Calculated properties

Y₂SeI₂ in R3̄m / rev-vdW-DF2 / cell volume per atom: 31.1 Å³/atom
β-GaSe in P6₃/mmc / derived from AMSET without the carriers' screening of phonons (r2SCAN's bands fitted to HSE06's, with spin-orbit coupling), and from the phonons' Boltzmann equation (r2SCAN+rVV10) / figure of merit zT at 600 K and optimal electron doping, with κl scaled from its 300 K value: 0.192
Sn₃Te₄ in R3̄m / r2SCAN+rVV10 / ρ: 6.44 g/cc / formation energy with respect to competing phases: -1 meV atom⁻¹ / atomisation energy per atom: 3.17 eV/atom / total DOS at the Fermi energy: 0.56 per eV per atom
MnFeGa₂ in I4/mmm / r²SCAN / ρ: 7.73 g/cc / formation energy with respect to competing phases: 9 meV atom⁻¹ / atomisation energy per atom: 3.57 eV/atom / total DOS at the Fermi energy: 0.51 per eV per atom